DFT results

| Compound | Space group | Case | Theory | Remark | Result |
|---|---|---|---|---|---|
| (211)-oriented Cu3Au-type Pt3Cd surface | - | - | DFT (r2SCAN) | - | electron work function 4.96 eV |
| ordered Cs0.125K0.875Si | Pa-3 | - | the study of doping limits (r²SCAN+rVV10, against HSE06's band edges) | - | VBM-referenced Fermi energy at the hole-doping limit 1.07 eV; n-type pinning energy below the CBM 0.66 eV; min(n-type doping limit below CBM, p-type doping limit above VBM) 0.66 eV |
| Mg2Pd7CdB2 | Cmmm | - | DFT (r2SCAN) | - | bulk elastic modulus 145 GPa |
| KGaH3 | P21/c | - | DFT (r2SCAN) | - | density ρ 2.20 g/cm³; energy relative to competing phases 15 meV per atom; atomization energy per atom 2.40 eV/atom |
| InTaN2 | Ima2 | - | DFT (r2SCAN) | - | net spin moment 0.00 μB/atom |
| K3TlNbO3F3 | Amm2 | - | r²SCAN+rVV10 | - | net spin moment 0.00 μB/atom |
| BaCu2Se2 | Pnma | (110) surface | DFT (r2SCAN) | - | γ_surf 0.55 J/m^2 |
| ordered UGe0.5Si2.5 | I4/mmm | - | DFT (PBEsol) | - | shear modulus of elasticity 102 GPa; E-modulus 247 GPa |
| Pr2Ti3O8Cl2 | Pbcn | - | DFT (r2SCAN) | - | volume 14.6 Å3/atom |
| Sc2HfC2Br | P63/mmc | - | DFT (r2SCAN) | - | shear modulus of elasticity 88 GPa; E-modulus 212 GPa |
| Mg2Be6Te3Se5 | Pm | carriers: holes | HSE06 without spin-orbit coupling, at 300 K | - | m*_DOS,h (HSE06, w/o SOC) 0.93 m₀ |
| Sr2WO5 | Pnma | - | r²SCANh | - | formation energy -2.94 eV/atom |
| Fe3Pt | Pm-3n | - | DFT (r2SCAN) | - | formation energy -0.21 eV/atom |
| (101)-oriented SrAl2ThO6 surface | Cmcm | - | DFT (r2SCAN) | - | γ_surf 1.45 J/m^2 |
| RuB2 (ruthenium diboride) | R-3m | - | DFT (r2SCAN) | - | formation energy -0.22 eV/atom |
| (11-1)-oriented CuPd(HCO3)(NO3)3 surface | P2_1 | - | r²SCAN+U+rVV10 | perhaps lowered by a distortion | γ_surf 0.37 J/m^2 |
| Ac3IrC4 | C2/m | (110) surface | r²SCAN+rVV10 | - | γ_surf 1.01 J/m^2 |
| Ti4Co7Si4 | P-4m2 | - | DFT (r2SCAN) | - | volume 12.1 Å3/atom |
| Be2TiO4 | R-3 | - | DFT (r2SCAN) | - | net spin moment 0.00 μB/atom |
| HgNi15TiSi7O32 | Cm | - | r²SCAN+U | - | bulk elastic modulus 204 GPa |
| Ba2Nb2TeO10 | Pbca | - | DFT (r2SCAN) | - | shear modulus of elasticity 45 GPa; E-modulus 115 GPa |
| (111)-oriented Y4NiS3 surface | P2/c | without spin polarization | DFT (r2SCAN) | - | electron work function 2.80 eV |
| CsRbAg2PdTe3 | Pbcm | - | r²SCAN+rVV10 | - | volume 32.9 Å3/atom |
| (0001)-oriented RhTi3Se6 surface | P-31m | - | RPBE | - | hydrogen adsorption energy calculated with the RPBE functional 0.06 eV |